First-principles data

Compound & Space group & Case & Theory & Result \\
\hline
Ta$_2$Zr$_3$Al & No. 155 & - & PET-OMat-S (machine-learned potential) & elastic stiffness constant C$_{11}$ 43.70 GPa; elastic stiffness constant C$_{12}$ 204.2 GPa; elastic stiffness constant C$_{13}$ 82.30 GPa; elastic stiffness constant C$_{33}$ 211.2 GPa; elastic stiffness constant C$_{44}$ 24.21 GPa \\
thallium fluoride & - & 2D form & r2SCAN meta-GGA & conduction band minimum below the vacuum level 2.03 eV \\
Mg$_3$ZnO$_4$ & No. 156 & (11$\bar{2}$0) biaxial strain, ε = +1.5% & rigid-ion Morse (force field) & E(ε) − E(0) 2.184 meV atom⁻¹; half-trace of the in-plane stress tensor (compression negative) 2.049 GPa \\
WMoO$_6$ & No. 35 & +1% [100] uniaxial strain & MACE-MPA-0 (machine-learned potential) & E(ε) − E(0) 0.466 meV atom⁻¹; axial stress under uniaxial loading (tensile positive) 1.032 GPa \\